DFT results

[ωB97X-D3(BJ)] gaseous Pb(OH)⁺, singlet, cation of: hydroxolead: harm. freq. (mode 1/3, ascending) = 284 cm^-1, harm. freq. (mode 2/3, ascending) = 686 cm^-1, harm. freq. (mode 3/3, ascending) = 3886 cm^-1
[harmonic transition-state theory on r²SCAN+rVV10//rev-vdW-DF2] decomposition of the HCl adsorbate to Cl and H adatoms on molybdenum (110) (remark: the same calculation in rev-vdW-DF2 missed its lab check on barriers; probably too high; no saddle, as the path falls straight to the products): log10 of the forward rate coefficient in s⁻¹ at 200 °C = 11.5, log10 of the forward rate coefficient in s⁻¹ at 300 °C = 11.9, log10 of the forward rate coefficient in s⁻¹ at 400 °C = 12.1, common logarithm of the rate constant of the back reaction in s⁻¹ per site, at 300 °C and unit coverages = -9.9, base-10 logarithm of the reactive sticking coefficient at 300 °C = 0.0
[HSE06 on r²SCAN geometries] a-InGaZnO4 (cooling rate 270 K/ps), O atom (bonded to 1 In, 1 Ga and 2 Zn; 3.05 Å from the defect) at an O vacancy holding one H (charge +1; as H on metal; the missing O was bonded to 2 In and 2 Zn; nearest metals Zn at 2.0 Å, Zn at 2.0 Å, In at 2.1 Å, Zn at 3.2 Å and Ga at 3.3 Å) (remark: such values missed their lab check; a learned potential made the glass; includes a lasting rearrangement of the glass): electric quadrupole coupling constant C_Q of the O-17 nucleus = -1.82 MHz
[r²SCAN ΔSCF] 4H-SiC, C vacancy neighboring an Al-for-Si substitution, 4H polytype, charge +1, on the C site with 4 Si at 1.89 Å and the Si site with 4 C at 1.88 to 1.89 Å, atom: C with 3 Si at 1.84 to 1.88 Å and 1 Al at 1.93 Å, 1.9 Å from the defect (remark: such values missed their lab check): C 1s core-level shift relative to the same site in the perfect crystal = -0.17 eV, C 1s core-level shift with respect to the site-averaged pristine bulk value = -0.19 eV, initial-state contribution to the C 1s core-level shift relative to the same site in the perfect crystal = -0.12 eV, final-state relaxation contribution to the C 1s BE shift from the perfect-lattice value at the same site = -0.05 eV